Calculated properties

| crystal | symmetry | system | functional | remark | result |
|---|---|---|---|---|---|
| amine-functionalized monoclinic HfO<sub>2</sub>(001) bearing 3.8 bridging NH<sub>2</sub> and 3.8 bridging OH groups per square nanometer | - | C atom (in C7H5CoO2; bonded to O and Co, and to N of the surface) of reacted CoCp(CO)2 (turned into C7H7CoNO2 (with NH2 from the slab, on Hf)), 0.95 nm⁻² coverage | r2SCAN ΔSCF on r2SCAN+rVV10 geometries | its lab check passed, but had no case like this; the surface is metastable, as it has a lower form; other products may be lower; less sure, as electrons probably drifted into a level that the hole pulls down | BE(C 1s) relative to E<sub>vac</sub> of the surface prior to adsorption (single-line experimental calibration) 291.52 eV |
| aqueous Si-N acid hydrolysis of Si(NH<sub>2</sub>)<sub>3</sub>-NH<sub>2</sub> (SiN cluster model) with H<sub>3</sub>O⁺ | - | 4 extra explicit H2O, [etchant] = 1 M, associative pathway | ωB97M-V/C-PCM//B3LYP-D4 | this method missed its lab check; the change with temperature is unreliable; ωB97M-V's Si-N barriers are far below those from measured etch rates | lg(k/s⁻¹) per bond from Eyring theory at 80 °C and c(etchant) = 1 mol/L 7.7; lg(k/s⁻¹) per bond from Eyring theory at 160 °C and c(etchant) = 1 mol/L 9.0 |
| MgZnO2 | Pmc21 | Ir on Mg's site, an ordered alloy, with the pure elements as reservoirs | HSE06 hybrid DFT | a hybrid suits this metal reservoir poorly; not checked against measurements | formation energy (E<sub>F</sub> = E<sub>g</sub>/2) 7.15 eV; most stable charge state with the Fermi level at midgap 1 e; formation energy at the VBM for charge state +3 2.37 eV; formation energy at the VBM for charge state +2 3.51 eV; formation energy at the VBM for charge state +1 5.21 eV; formation energy at the VBM for charge state 0 7.89 eV |
| amorphous indium-gallium oxide (1:2 In:Ga) | - | O atom (bonded to 2 In and 2 Ga; 3.04 Å from the defect) at an O vacancy holding two H (charge +2; as one H on metal and a hydroxyl; the missing O was bonded to 3 Ga; nearest metals Ga at 1.8 Å, Ga at 2.3 Å, Ga at 2.7 Å, Ga at 3.0 Å and Ga at 3.0 Å) | r2SCAN meta-GGA | such values missed their lab check; a learned potential made the glass | electric quadrupole coupling constant C_Q of the O-17 nucleus 3.85 MHz; electric field gradient asymmetry parameter 0.49 |
| 4H-SiC | P63mc | vacancy of Si next to interstitial F, 4H polytype, charge -1, Cs symmetry | r2SCAN meta-GGA | the ground state's spin is unsure | d(F–C) at the defect 1.442 Å; total magnetic moment (spin contribution) 2 Bohr magnetons |
| a bilayer of ZrSSe (Se-Zr-S from the bottom) on ZrSe2 midway between AbC AcB and AbC BaC stacking | - | sites lettered from the bottom, anions in capitals, strained to a common lattice | HSE06-D3(BJ) on r2SCAN+rVV10 geometries | not checked against measurements; sensitive to the layer spacing, which this method didn't relax | relative energy ΔE (reference: AbC AcB stacking) 23.14 meV per unit cell |
| GaP | - | Zn interstitial, lowest-energy state along the hop path | HSE06 hybrid DFT | a rival form or path lies close; not checked against measurements | lowest eigenvalue of the elastic dipole tensor in charge state 0 (positive for lattice expansion) 8.6 eV; middle principal value of the elastic dipole tensor P<sub>ij</sub> at q = 0 (positive = expands the crystal) 8.6 eV; P<sub>1</sub> in the 0 charge state (elastic dipole principal values ordered P<sub>1</sub> ≥ P<sub>2</sub> ≥ P<sub>3</sub>, positive for dilatation of the crystal) 11.3 eV |
| amorphous gallium-zinc oxide (1:1 Ga:Zn) | - | Ga atom (bonded to 4 O at 1.83 to 1.90 Å), pristine structure from quench run 5 | r2SCAN meta-GGA | such values missed their lab check; a learned potential made the glass | C_Q (e²qQ/h) of ⁷¹Ga -8.0 MHz; electric field gradient asymmetry parameter 0.32 |